Computed values

AgAuIn2O4 (P-6m2); DFT-r2SCAN (remark: doubtful); electronic density of states near the Fermi level (within about 0.2 eV) 0.036 states/eV per atom
CuPt-ordered GaAs0.5Sb0.5 (R3m, #160), Hg at the Ga position (next to 3 As and 1 Sb), 1/14 substitution; DFT-r2SCAN; substitutional energy 1.0 eV
Zn2SO (P4/mmm), (110) surface, 7.1 Å film; DFT-PBE (remark: doubtful: it includes the strain energy of another functional's geometry); specific surface energy -0.2 J/m2
orthorhombic yttrium scandium nitride (YSc2N3) (Pmmm, #47), Ti at the Y position, 1/4 substitution; DFT-PBEsol; lattice parameter a 3.209 angstrom; lattice parameter b 4.552 angstrom; lattice parameter c 9.637 angstrom; average nearest-neighbor distance at the 6-coordinate dopant site 2.159 angstrom; relative change in mean atomic volume -4.160 %
orthorhombic TaNb2CN2 (Imm2, #44); PET-MAD-S 1.6 (machine-learned potential) (remark: without LO-TO splitting); highest-frequency Γ mode without LO–TO splitting 664 cm⁻¹
ordered VCl1.5Br1.5, freestanding sheet; DFT-HSE06; maximum local spin moment 1.932 μB
Fe5Ni2 (C2/m); DFT-PBEsol; total magnetic moment per atom 1.9 μB/atom
trigonal In4Ga2As5Sb (P3m1, #156); PET-OMat-S (machine-learned potential); elastic stiffness constant C44 23.52 GPa; Poisson's ratio (Voigt–Reuss–Hill average) 0.269; Vickers hardness H_V from an empirical formula 4.002 GPa
half-Heusler LuNiSb (F-43m, #216), Zr at the Lu position, 1/8 substitution; optB88-vdW (remark: doubtful: it includes the strain energy of another functional's geometry); substitutional energy 0.6 eV
La2Zn17 (R-3m); DFT-PBEsol; electronic density of states near the Fermi level (within about 0.4 eV) 0.271 states/eV per atom
orthorhombic indium gallium arsenide (In2GaAs3) (Imm2, #44), (100)-oriented surface, 4.2 Å slab; PBE+D3; EA 3.6 eV
trigonal calcium cadmium antimonide (CaCd2Sb2) (P-3m1, #164), (10-11)-oriented surface, 14.2 Å slab; DFT-PBEsol; EA 4.0 eV